Computed values

- (130) N<sub>4</sub>Ti<sub>5</sub> surface [I4/m]: r2SCAN work function 3.0 eV
- (210) Cs<sub>2</sub>F<sub>5</sub>La surface [Pnma]: r2SCAN surface energy 0.3 J/m2
- LaN<sub>3</sub>Sc<sub>2</sub> [P6<sub>3</sub>/mmc]: r2SCAN volume 16 Å³/atom
- Mo3PN4 [P-6m2]: r2SCAN+rVV10 (remark: the magnetic order is undecided) largest atomic moment 0.09 μB, magnetisation 0.03 T, size of the spin polarisation at Fermi level 1 %, lead of parallel spins over the best other order 1 meV per magnetic atom